First-principles data

* MoReS4, sheet: GGA-PBEsol unit-cell edge length a 3.081 angstrom, unit-cell edge length b 5.457 angstrom, average distance from each atom to its closest neighbor 2.378 angstrom, out-of-plane distance between the outermost atoms 3.293 angstrom
* orthorhombic iridium monosilicide: MS2 density of states N(E) averaged over approximately EF ± 0.2 eV 0.381 states/eV per atom
* zinc-blende BP (F-43m), +3% uniaxial strain along [111], other dimensions held: PET-OMat-S (machine-learned potential) E_strain 11.54 meV/atom, uniaxial normal stress (compression negative) 10.35 GPa
* β-lithium orthophosphate, biaxially strained by +0.75% in the (100) plane: GGA-PBE lowest zone-center optical phonon frequency (negative if imaginary) 156.5 1/cm, direction-averaged optical dielectric constant 2.521, static refractive index n(0) averaged over directions 1.588; vs expt.: unstrained Li3PO4 (lithiophosphate, Pmn21): refractive index = 1.557 (at 589 nm, middle principal value)
* Sn2CdO3 (P4/nmm), on the lattice of Sn2ZnO3: LDA density of states N(E) averaged over approximately EF ± 0.4 eV 0.210 states/eV per atom
* Hf3Zr4N7 (C2/m, #12), biaxially strained by +3% in the (100) plane: r²SCAN density of states N(E) averaged over approximately EF ± 0.4 eV 0.325 states/eV per atom
* CaAgGaSb2 (P3m1, #156): SevenNet-0 (machine-learned potential) Hill shear modulus 8.67 GPa, modulus of elasticity (Hill average) 24.11 GPa, c11 57.30 GPa, c12 35.39 GPa, c13 30.56 GPa, c33 36.22 GPa
* ordered Nb0.5Ta0.5Co3 (P4/mmm, #123): GGA-PBEsol density of states N(E) averaged over approximately EF ± 0.2 eV 0.923 states/eV per atom
* W3Zr2N5 (R-3m, #166), keeping the Nb3Zr2N5 lattice: GGA-PBE average distance from each atom to its closest neighbor 2.209 angstrom, average W-site bond length (6 nearest neighbors) 2.220 angstrom
* hafnium(IV) selenide (Pa-3, #205): GGA-PBEsol (remark: doubtful: it includes the strain energy of another functional's geometry) energy relative to the 1T phase 302.7 meV/atom
* ordered W0.75Mo0.25 (R-3m, #166), biaxially strained by +3.6% in the (11-20) plane: PET-MAD-S 1.6 (machine-learned potential) volume 16.6 A^3/atom
* PbAl2ZrO6 (R32, #155): GGA-PBE mass density 6.912 g/cm3, average distance from each atom to its closest neighbor 1.991 angstrom, unit-cell edge length a 5.344 angstrom, lattice parameter c 13.06 angstrom, average Pb-site bond length (12 nearest neighbors) 2.704 angstrom
* Li4CuF5 (R-3m, #166): PET-MAD-S 1.6 (machine-learned potential) (remark: without LO-TO splitting) highest Γ-point phonon frequency 616 1/cm
* Cs2CuScCl6 (P-3m1, #164): GGA-PBEsol effective mass of electrons 1.49 m_e
* ordered Ge1.5Si1.5N4 (Pm, #6), biaxially strained by -1% in the (001) plane: HSE06@PBE calculated lowest direct band-gap energy E_dir 4.602 eV
* zinc-blende gallium(III) antimonide: RPBE+D3 incompressibility 48 GPa; vs expt.: bulk modulus = 57 GPa (zincblende)
* W2CuPt (Pmm2, #25): r²SCAN volume 14.7 A^3/atom
* ordered Ti0.5Hf0.5Ge (P-6m2, #187): LDA DOS at EF 0.787 states/eV per atom, average electron speed at the Fermi level 3.918 10⁵ m/s
* CoNiSi2 (P21), -3% uniaxial strain along [100]: GGA-PBEsol density of states N(E) averaged over approximately EF ± 0.2 eV 0.389 states/eV per atom, E_strain 8.203 meV/atom, uniaxial normal stress (compression negative) -8.373 GPa
* ordered Ge0.5Si2.5N4 (I-4, #82): GGA-PBE effective mass of electrons 0.74 m_e
* 4H-carborundum (P6_3mc, #186): SevenNet-0 (machine-learned potential) transverse acoustic velocity vT in polycrystalline form 6.214 km s⁻¹, elastic-constant Debye temperature TD 938.4 K; vs expt.: Debye temperature = 1300 K (4H, 300 K); SiC (phase not stated): transverse speed of sound = 7640 m/s (ceramic, density 3.1 g/cm3, acoustic microscopy pulse echo)
* InBSeF4 (F-43m, #216): r²SCAN (remark: doubtful) density of states N(E) averaged over approximately EF ± 0.2 eV 0.082 states/eV per atom
* CdZnO2 (P-4m2): HSE calculated lowest direct band-gap energy E_dir 1.473 eV
* Co2NiSn6 (P-3m1, #164): GGA-PBEsol ΔEf -0.18 eV per atom